First-principles data

1. the reaction Ru(acac)2(CO)2* → Ru(acac)(CO)2* + acac* on Ru(10-15) precovered with 10.6 B per nm², 1.69 nm² cell, acac: acetylacetonate: harmonic transition-state theory on RPBE//rev-vdW-DF2 (remark: the barrier may be too high, as the path starts above the reactants' lowest state; the surface itself rearranges; the search may have missed a lower arrangement of the layer; DFT didn't follow the whole path; may be too fast, as any rise to the separated fragments isn't counted) log10 of the reactive sticking coefficient at 300 °C -17.2
2. reaction TiCpCl3* → TiCl3* + (Cp)* on Si-terminated C54-TiSi2(111) precovered with 17.6 Ti per nm², slab area 1.36 × 10⁻¹⁴ cm² per cell: harmonic transition-state theory on optB88-vdW//rev-vdW-DF2 (remark: the same calculation in rev-vdW-DF2 missed its lab check on clean surfaces' barriers; DFT didn't follow the whole path; may be too fast, as any rise to the separated fragments isn't counted) log10 of the reactive sticking coefficient at 300 °C 0.0
3. the reaction (CH3)2NNH2* → N(CH3)2* + NH2* on Ir(111) precovered with 1.9 hfac per nm², 1.61 nm² cell, hfac: hexafluoroacetylacetonate: harmonic transition-state theory on optB88-vdW//rev-vdW-DF2 (remark: the same calculation in rev-vdW-DF2 missed its lab check on clean surfaces' barriers; any barrier to entering the layer is left out; may be too fast, as any rise to the separated fragments isn't counted) log10 of the reactive sticking probability at 300 °C, assuming no blocking by the layer 0.0
4. reaction Mo(PhMe)2* → Mo(cyclo[C(CH2)CHCHCHCHCH])(PhMe)* + H* on Mo(110) precovered with 1.1 PhMe per nm², slab area 1.75 × 10⁻¹⁴ cm² per cell: harmonic transition-state theory on r²SCAN+rVV10//rev-vdW-DF2 (remark: the same calculation in rev-vdW-DF2 missed its lab check on clean surfaces' barriers; the barrier may be far too high, as the path may not begin at the reactant's lowest pose; any barrier to entering the layer is left out; may be too fast, as any rise to the separated fragments isn't counted) log10 of the reactive sticking probability at 300 °C, assuming no blocking by the layer 0.0